First-principles data

* orthorhombic Ni$_{3}$B [Pnma, no. 62]: Meep, on r2SCAN wire-grid PER at 193 nm 21.1 dB, 193 nm transmittance as a wire-grid polarizer 28 %
* orthorhombic BiInO$_{2}$ [Cmcm, no. 63]: Meep, on r2SCAN+rVV10 wire-grid PER at 193 nm 14.1 dB, 193 nm transmittance as a wire-grid polarizer 28 %
* monoclinic NiTi$_{2}$O$_{5}$ [C2/c, no. 15]: Meep, on r2SCAN+U with the gap of HSE06 wire-grid PER at 193 nm 39.5 dB, 193 nm transmittance as a wire-grid polarizer 26 %
* tetragonal Nb$_{2}$VO$_{6}$ [P4$_{2}$/mnm, no. 136]: Meep, on r2SCAN+U with the gap of HSE06 wire-grid PER at 193 nm 29.0 dB, 193 nm transmittance as a wire-grid polarizer 27 %
* SrCu2S2 [P-3m1]: Meep, on r2SCAN with the gap of HSE06 wire-grid PER at 193 nm 36.9 dB, 193 nm transmittance as a wire-grid polarizer 28 %
* monoclinic BaCa$_{6}$Pd$_{3}$O$_{12}$ [C2, no. 5]: Meep, on r2SCAN with the gap of HSE06 wire-grid PER at 193 nm 47.7 dB, 193 nm transmittance as a wire-grid polarizer 28 %
* trigonal Ca$_{2}$TeBr$_{2}$ [P-3m1, no. 164]: Meep, on r2SCAN with the gap of HSE06 wire-grid PER at 193 nm 35.9 dB, 193 nm transmittance as a wire-grid polarizer 25 %
* tetragonal LiGaS$_{2}$ [I-42d, no. 122]: Meep, on r2SCAN with the gap of HSE06 wire-grid PER at 193 nm 38.7 dB, 193 nm transmittance as a wire-grid polarizer 18 %
* AuO [Pbcn]: Meep, on r2SCAN with the gap of HSE06 wire-grid PER at 193 nm 28.9 dB, 193 nm transmittance as a wire-grid polarizer 28 %
* ZnGaAlS4 [I-4]: Meep, on r2SCAN with the gap of HSE06 wire-grid PER at 193 nm 34.5 dB, 193 nm transmittance as a wire-grid polarizer 18 %
* monoclinic Sr$_{3}$Mg$_{4}$Zn$_{2}$N$_{6}$ [C2/m, no. 12]: Meep, on r2SCAN with the gap of HSE06 wire-grid PER at 193 nm 46.3 dB, 193 nm transmittance as a wire-grid polarizer 28 %
* As2O2S [P21/c]: Meep, on r2SCAN+rVV10 with the gap of HSE06 wire-grid PER at 193 nm 36.8 dB, 193 nm transmittance as a wire-grid polarizer 27 %
* triclinic TlGa$_{3}$Al$_{4}$I$_{16}$ [P1, no. 1]: Meep, on r2SCAN with the gap of HSE06 wire-grid PER at 193 nm 51.0 dB, 193 nm transmittance as a wire-grid polarizer 28 %
* monoclinic Ca$_{5}$Ge$_{2}$N$_{6}$ [C2/m, no. 12]: Meep, on r2SCAN with the gap of HSE06 wire-grid PER at 193 nm 40.5 dB, 193 nm transmittance as a wire-grid polarizer 26 %
* orthorhombic CsCaInS$_{3}$ [Cmcm, no. 63]: Meep, on r2SCAN with the gap of HSE06 wire-grid PER at 193 nm 36.3 dB, 193 nm transmittance as a wire-grid polarizer 25 %
* pyrite-type MgSe2 [Pa-3], gap: G0W0, wavelength: 193, period: 100, width: 30, height: 150: Meep, on r2SCAN with the gap of G0W0 from r2SCAN wire-grid PER at 193 nm 37.7 dB, 193 nm transmittance as a wire-grid polarizer 20 %